Calculated properties

* Mg [Fm-3m], (311) surface, 6.8 Å film: r2SCAN meta-GGA mean nearest-neighbour (NN) spacing 3.072 Å, film thickness measured between the outermost atomic centers 5.118 Å, minimum distance between any two atoms 3.071 Å
* HfZrCN [R3m, no. 160], (11-20) surface plane, 6.5 Å slab: DFT (PBEsol) mean nearest-neighbour (NN) spacing 2.130 Å, film thickness measured between the outermost atomic centers 4.803 Å, minimum distance between any two atoms 2.093 Å
* sodium orthovanadate (Na3VO4) [I-42m, no. 121], (100) surface plane, 10.0 Å slab: DFT (PBEsol) mean nearest-neighbour (NN) spacing 1.904 Å, film thickness measured between the outermost atomic centers 8.977 Å, minimum distance between any two atoms 1.697 Å
* Ni3In2Bi2 [C2/m, no. 12], (010) surface plane, 10.4 Å slab: DFT (PBE) mean nearest-neighbour (NN) spacing 2.621 Å, film thickness measured between the outermost atomic centers 8.544 Å, minimum distance between any two atoms 2.550 Å
* 6H-zinc sulfide, (10-10) surface plane, 4.3 Å slab: DFT-LDA mean nearest-neighbour (NN) spacing 2.158 Å, film thickness measured between the outermost atomic centers 3.884 Å, minimum distance between any two atoms 2.051 Å
* dinickel silicide (Ni2Si) [Fm-3m, no. 225], (110) surface plane, 5.6 Å slab: DFT (PBE) mean nearest-neighbour (NN) spacing 2.263 Å, film thickness measured between the outermost atomic centers 3.805 Å, minimum distance between any two atoms 2.249 Å
* ordered In0.5Ga0.5Se [R3m, no. 160], two-dimensional structure, N = 2 layers: PBE+D3(BJ) mean nearest-neighbour (NN) spacing 2.573 Å, thickness between the outermost atoms 13.28 Å, average interlayer spacing 8.152 Å
* SnGeSb2Te5 [Cm], (010) surface, 12.4 Å film: DFT (PBE) mean nearest-neighbour (NN) spacing 2.846 Å, film thickness measured between the outermost atomic centers 10.04 Å, minimum distance between any two atoms 2.747 Å
* GaAlO3 [R3c], (11-20) surface, 4.9 Å film: DFT (PBEsol) mean nearest-neighbour (NN) spacing 1.832 Å, film thickness measured between the outermost atomic centers 4.252 Å, minimum distance between any two atoms 1.758 Å
* rocksalt aluminum arsenide, (001) surface plane, 15.8 Å slab: DFT (PBEsol) mean nearest-neighbour (NN) spacing 2.576 Å, film thickness measured between the outermost atomic centers 13.45 Å, minimum distance between any two atoms 2.559 Å
* TiSTe [P3m1, no. 156], two-dimensional structure, 1L: PBE+D3(BJ) mean nearest-neighbour (NN) spacing 2.524 Å, thickness between the outermost atoms 3.162 Å, lattice parameter a 3.527 Å
* ZrSiN2F2, slab model of the (010) surface, ca. 7 Å thick, in the ordered crystal's own setting, outermost F sites occupied by Br: DFT (PBEsol) mean nearest-neighbour (NN) spacing 1.817 Å, thickness between the outermost atoms 8.739 Å, distance from a substituted site to the nearest host atom in the film 2.408 Å
* SrAl4 [I4/mmm, no. 139], (100) surface plane, 4.5 Å slab: DFT (PBE) mean nearest-neighbour (NN) spacing 2.832 Å, film thickness measured between the outermost atomic centers 2.425 Å, minimum distance between any two atoms 2.652 Å
* anticotunnite cesium selenide, (001) surface plane, 21.4 Å slab: r2SCAN meta-GGA mean nearest-neighbour (NN) spacing 3.545 Å, film thickness measured between the outermost atomic centers 20.02 Å, minimum distance between any two atoms 3.465 Å
* InBi [P4/nmm], (100) surface, 14.9 Å film: DFT (PBE) mean nearest-neighbour (NN) spacing 3.126 Å, film thickness measured between the outermost atomic centers 12.29 Å, minimum distance between any two atoms 3.099 Å
* PdTa2S3Se3 [Cm, no. 8], two-dimensional structure, 1L: PBE+D3(BJ) mean nearest-neighbour (NN) spacing 2.447 Å, thickness between the outermost atoms 3.559 Å, lattice parameter a 3.302 Å, b 18.53 Å
* In4GaAs2Sb3 [R3m, no. 160], (11-20) surface plane, 4.4 Å slab: DFT (PBEsol) mean nearest-neighbour (NN) spacing 2.640 Å, film thickness measured between the outermost atomic centers 3.149 Å, minimum distance between any two atoms 2.591 Å
* C40 tantalum disilicide, (0001) surface plane, 13.1 Å slab: DFT (PBEsol) mean nearest-neighbour (NN) spacing 2.574 Å, film thickness measured between the outermost atomic centers 11.12 Å, minimum distance between any two atoms 2.521 Å
* ZrTa [Cmmm, no. 65], (010) surface plane, 9.5 Å slab: DFT (PBEsol) mean nearest-neighbour (NN) spacing 2.840 Å, film thickness measured between the outermost atomic centers 7.521 Å, minimum distance between any two atoms 2.699 Å
* SrHfSbBi [R3m, no. 160], (11-20) surface plane, 4.3 Å slab: DFT (PBEsol) mean nearest-neighbour (NN) spacing 2.933 Å, film thickness measured between the outermost atomic centers 2.781 Å, minimum distance between any two atoms 2.789 Å
* Cs2PdPt2Se4 [Fmmm], (110) surface, 11.4 Å film: r2SCAN meta-GGA mean nearest-neighbour (NN) spacing 2.696 Å, film thickness measured between the outermost atomic centers 9.496 Å, minimum distance between any two atoms 2.368 Å
* ZrTaC2 [R-3m], (11-20) surface, 8.0 Å film: DFT (PBEsol) mean nearest-neighbour (NN) spacing 2.165 Å, film thickness measured between the outermost atomic centers 6.341 Å, minimum distance between any two atoms 2.064 Å
* zinc silicon nitride (ZnSiN2) [R-3m, no. 166], (11-20) surface plane, 7.1 Å slab: DFT (PBEsol) mean nearest-neighbour (NN) spacing 1.900 Å, film thickness measured between the outermost atomic centers 5.780 Å, minimum distance between any two atoms 1.809 Å
* CsCl-type MgRh [Pm-3m, no. 221], (110) surface plane, 13.1 Å slab: DFT (PBEsol) mean nearest-neighbour (NN) spacing 2.648 Å, film thickness measured between the outermost atomic centers 11.21 Å, minimum distance between any two atoms 2.600 Å
* NiFe, slab model of the (110) surface, t_film ≈ 9 Å, surface ∥ parent {100}_cubic, outermost Fe → Mn: DFT (PBE) mean nearest-neighbour (NN) spacing 2.493 Å, thickness between the outermost atoms 7.522 Å, distance from a substituted site to the nearest host atom in the film 2.535 Å
* gallium(III) sulfide (Ga2S3) [Imm2, no. 44], (100) surface plane, 12.6 Å slab: DFT-LDA mean nearest-neighbour (NN) spacing 2.229 Å, film thickness measured between the outermost atomic centers 12.75 Å, minimum distance between any two atoms 2.179 Å
* GaPO4 [I-4], (100) surface, 10.0 Å film: DFT (PBE) mean nearest-neighbour (NN) spacing 1.595 Å, film thickness measured between the outermost atomic centers 9.346 Å, minimum distance between any two atoms 1.465 Å
* wurtzite aluminum phosphide, (11-20) surface plane, 9.6 Å slab: DFT (PBEsol) mean nearest-neighbour (NN) spacing 2.335 Å, film thickness measured between the outermost atomic centers 8.051 Å, minimum distance between any two atoms 2.297 Å
* RuAl2Co [Fm-3m], (110) surface, 6.2 Å film: DFT (PBEsol) mean nearest-neighbour (NN) spacing 2.486 Å, film thickness measured between the outermost atomic centers 4.160 Å, minimum distance between any two atoms 2.450 Å
* 4H-gallium selenide, two-dimensional structure, 1L: PBE+D3(BJ) mean nearest-neighbour (NN) spacing 2.463 Å, thickness between the outermost atoms 4.815 Å, lattice parameter a 3.772 Å
* zincblende gallium nitride, (110) surface plane, 6.4 Å slab: DFT (PBEsol) mean nearest-neighbour (NN) spacing 1.887 Å, film thickness measured between the outermost atomic centers 4.846 Å, minimum distance between any two atoms 1.846 Å
* ScSbSe2Te [R3m, no. 160], two-dimensional structure, N = 2 layers: PBE+D3(BJ) mean nearest-neighbour (NN) spacing 2.803 Å, thickness between the outermost atoms 16.40 Å, average interlayer spacing 9.624 Å